First-principles data

We ran LC-ωPBE-D3(BJ)/SMD//B3LYP-D4 on the aqueous cleavage of the Si-O bond of SiF3-OSi(OH)F2 (a cluster model of SiO2) by water (3 further explicit waters, in pure water, associative path) (remark: this method missed its lab check) and found that its ΔG‡ at 25 °C (maximum rise in G from the reactants or any prior minimum) is 29.4 kJ mol⁻¹ and its per-bond log10 TST rate (rate in s⁻¹) in water alone at T = 25 °C is 7.6. We ran HSE06 (partly with r2SCAN force constants) + T-matrix and Boltzmann transport on Sn incorporated on the Sb sublattice (Sn_Sb) in cubic AlSb (charge -1, no free-carrier scattering, 1e20 defects/cm³) (remark: the same calculation in r2SCAN missed its lab check on dopants that give free carriers; the defect's scattering is probably a little low; the change in the bonds probably reaches beyond the atoms calculated) and found that its 200 K lattice thermal conductivity is 84.7 W/m-K, its 400 K lattice thermal conductivity is 41.0 W/m-K and its 600 K lattice thermal conductivity is 25.5 W/m-K. When vanadium incorporated on the Si sublattice in ordered Ge0.25Si0.75 [P-4m2] (an ordered alloy, on the 2g site with 2 Si + 2 Ge neighbours at a mean 2.38 Å) is calculated with DD-RSH-CAM (remark: may be too deep; less sure for a partly filled d or f shell; this method missed its lab check), the charge-state transition level (−/0) referenced to the VBM is 0.26 eV and the charge-state transition level (−/0) under the CBM is 0.63 eV. When aqueous [Al(H2O)6]³⁺ (octahedral, singlet) is calculated with ωB97M-V/SMD//B3LYP-D4 with 12 explicit outer waters, the mean net charge of the outer water shell from IAO population analysis is 1.05 e. We ran rev-vdW-DF2 on the dissociation of adsorbed SiHF3 into adsorbed SiHF2 and F on Mo(111) (remark: not checked against measurements) and found that its surface reaction energy ΔE, each adsorbate in its own cell is -1.80 eV. We ran HSE06 ΔSCF on r2SCAN geometries on an O atom (neighbours Zn at 1.91 Å (which has 4 O), In at 2.11 Å (5 O), In at 2.15 Å (3 O); 3.48 Å from the defect) at an O vacancy holding one H (charge -1; as H on metal; the missing O was bonded to 2 In and 1 Ga; nearest metals Zn at 1.7 Å, In at 2.0 Å, In at 2.5 Å, Zn at 3.0 Å and Ga at 3.5 Å) in melt-quenched amorphous InGaZnO4 (quench rate 270 K/ps) (remark: not checked against measurements; a learned potential made the glass; it may ionize in a larger cell; metals trap two of the electrons, and in HSE06 such forms are almost never as stable as charge +1; without the cell's charged background, about 0.2 eV higher per unit of positive charge) and found that its core-electron binding energy shift ΔCEBE of O 1s from the O mean in the defect-free film is -1.56 eV. When the reaction SiHCl(g) → SiHCl* (addition to dangling bonds; the Si atom bridges the two sites) at two neighbouring atoms of a step's edge (bare C and bare C) on otherwise H-terminated 4H-SiC(0001) with bilayer steps (2.62 nm² cell) is calculated with r2SCAN+rVV10 (remark: not checked against measurements), the energy change on going from the separated reactants to the product is -3.52 eV. When gaseous HfBr is calculated with PBE0-D3(BJ) (remark: spin-orbit coupling is treated only roughly), the Hf-Br bond distance, center to ligand is 2.442 Å, the IAO charge on the central Hf is 0.30 e and the central-atom Hf charge from Bader charge analysis is 0.61 e. When an H atom (neighbours Zn at 1.60 Å (which has 4 O); nearest O at 2.30 and 2.45 Å) at interstitial H (charge 0; as H on metal; nearest metals Zn at 1.6 Å, Ga at 2.6 Å, Zn at 3.2 Å, Ga at 3.4 Å and In at 3.4 Å) in amorphous 1:2:1 indium-gallium-zinc oxide is calculated with HSE06 on r2SCAN geometries (remark: a learned potential made the glass; the structure isn't a minimum in HSE06; this form is never the stable one in HSE06), the isotropic hyperfine constant A_iso of ¹H is 850 MHz, the ¹H hyperfine coupling tensor principal component (smallest in magnitude) is 846 MHz, the intermediate-magnitude principal value of the ¹H hyperfine tensor is 851 MHz and the principal value of A(¹H) with the largest magnitude is 853 MHz. We ran r2SCAN with HSE06 band edges + a polaron self-interaction correction on F incorporated on the O sublattice (F_O) in monoclinic ZrO2 [P21/c] (on the 4e site with 3 Zr + 1 O neighbours at a mean 2.21 Å) (remark: such peaks were too low in GaN; this method missed its lab check on levels) and found that its E_em (radiative h⁺ capture, initial charge 0) is 4.10 eV. We ran ωB97X-D3(BJ) on gaseous SiBr⁺ (singlet, cation of: bromosilylidyne radical) and found that its d(Si–Br) is 2.096 Å. We ran PBEsol on r2SCAN geometries on amorphous SrTiO3 with one added Al atom (Fermi level at mid-gap) (remark: not checked against measurements; a learned potential made the glass) and found that its ground-state charge state is 3 e. When one H2O molecule in Si32C16O48H32 model of organosilicate glass (SiCOH) in which one bridge in four is CH2 (at one cell's bottleneck, in a ring of 7 Si and 7 O atoms, centred 2.32 Å from the nearest atom of the undisturbed glass, closest contact H to O 1.78 Å, at the transition state) is calculated with r2SCAN+rVV10 (remark: the glass is a bond-switching model), the sum of the net Bader charges of the molecule's atoms is -0.02 e, the maximum intramolecular bond distance is 0.969 Å, the maximum atomic displacement of the glass is 0.37 Å and the host strain energy is 0.29 eV. When N-doped SiGe (F-43m, 6.25% of Si sites substituted, 1.5×10²¹ cm⁻³) (ordered alloy, periodic array of neutral dopants, at the undoped r2SCAN lattice, no spin-orbit coupling) is calculated with LAK on r2SCAN geometries (remark: not checked against measurements), the total magnetization per dopant atom is 0.36 μB, the magnetisation projected onto the N atom is 0.01 μB and the spin moment on the atoms adjacent to N is 0.11 μB. We ran r2SCAN (VASP) on As replacing In at the coherent twin interface with (111) twin plane in InP [F-43m] (a rotation twin, charge 0, relative to its site in the bulk) (remark: not checked against measurements) and found that its site energy E_site in hexagonal (ABA) stacking at a distance of 1.3 Å from the central plane of the fault in the anion-face direction is -0.017 eV, its E_seg (cubic stacking, 2.1 Å from the fault midplane toward the cation face) is -0.054 eV, its site energy at 4.7 Å from the fault center toward the anion face (cubic stacking) is -0.001 eV and its E_seg (cubic stacking, 5.6 Å from the fault midplane toward the cation face) is 0.000 eV. When W diffusing interstitially in Ti2N [P42/mnm] is calculated with r²SCAN, the W magnetic moment in the lowest-energy configuration is 0.0 μB, the ground-state relaxation volume is 11.1 Å3 and the shortest W-N distance in the lowest-energy state is 2.05 Å.